First-principles data

MoOCl4 adsorbed on O-precovered (14.8 nm⁻²) Si-terminated Mo3Si(110), 1.35 nm² cell by rev-vdW-DF2 (remark: the surface itself rearranges; an adsorbed state may be short-lived; only a state on top of the layer, and a chemisorbed one may have been missed; it may split as it lands; the layer has a lower arrangement that the search missed) → r_max(Mo–Cl), adsorbate-internal bonds 2.32 Å, intra-adsorbate Mo–O bond length 1.67 Å